DFT results

Task: estimate the PET-OMat-S (machine-learned potential) result for a (001)-oriented surface of ZrSi2-type HfGe₂ (film thickness 9.4 Å).
Answer: surface energy per unit area 1.2 J/m2

Q: What does DFT-PBE give for the (11-20) surface of MgZnO2 in P3m1 (8.2 Å film)?
A: The surface energy per unit area is 1.1 J/m2.

Task: estimate the rev-vdW-DF2 result for a (100)-oriented surface of trirutile ZnSb₂O₆ (film thickness 4.7 Å) (remark: doubtful: it includes the strain energy of another functional's geometry).
Answer: surface energy per unit area 1.1 J/m2

Q: What does DFT (LDA) give for a (010)-oriented surface of orthorhombic ordered Sn₀.₅Si₀.₅O₂ in Cmmm (film thickness 9.7 Å) (remark: doubtful: it includes the strain energy of another functional's geometry)?
A: The surface energy per unit area is 1.6 J/m2.

Task: estimate the DFT-PBEsol result for the (010) surface of GaAl in Cm (7.4 Å film).
Answer: surface energy per unit area 0.9 J/m2

Q: What does r2SCAN+D3(BJ) give for a (001)-oriented surface of tetragonal Mg₂Ag in I4/mmm (film thickness 15.1 Å) (remark: doubtful: it includes the strain energy of another functional's geometry)?
A: The surface energy per unit area is 1.0 J/m2.

Task: estimate the DFT-PBE result for a (101̄0)-oriented surface of hexagonal AlInO₃ in P6₃/mmc (film thickness 11.3 Å) (remark: doubtful: it includes the strain energy of another functional's geometry).
Answer: surface energy per unit area 0.9 J/m2

Q: What does SCC-DFTB (tight binding) give for a (0001)-oriented surface of hcp Ag (film thickness 9.6 Å)?
A: The surface energy per unit area is 1.1 J/m2.
Measurements on Ag (Fm-3m) find a mean surface energy of 1.14 J/m² (crystal-vapour).